According to rVV10, monoclinic PdP2S6 (space group C2) has a conduction-band effective mass of 0.58 m_e.

According to EAM (force field), tetragonal Ta8Pd (space group I4/mmm) (remark: without LO-TO splitting) has a highest phonon wavenumber at q = 0 (without LO–TO splitting) of 155 1/cm.

At the r²SCAN level, a (110) slab of tetragonal Hf2ZrC3 (space group I4/mmm) (4.6 Å thick film) shows an average nearest-neighbor distance ⟨dNN⟩ of 2.202 Å, a slab thickness between the outermost nuclei of 2.242 Å and a minimum nearest-neighbour distance of 2.190 Å.

At the LDA level, a (100) slab of monoclinic Mg2Pd3As2 (space group C2/m) (9.5 Å thick film) (remark: doubtful) shows a DOS near EF (about ±0.2 eV) of 0.507 states/eV per atom.